First-principles data

* Rb₂ReBr₆(111) (Fm-3m), thickness t = 12.1 Å: revTPSS (remark: not the ground state) electron affinity (EA) 4.3 eV
* RbScTe₂(11-20) (P6₃/mmc), thickness t = 8.5 Å: DFT-PBEsol electron affinity (EA) 3.1 eV
* ordered In₀.₈₇₅Ga₀.₁₂₅Se₀.₆₂₅S₀.₃₇₅ (Pm), ultrathin sheet, number of layers: 1: HSE06+D3(BJ) (remark: doubtful) electron affinity (EA) 4.0 eV
* InTaO₄(001) (C2/m), thickness t = 6.6 Å: DFT-PBEsol electron affinity (EA) 6.0 eV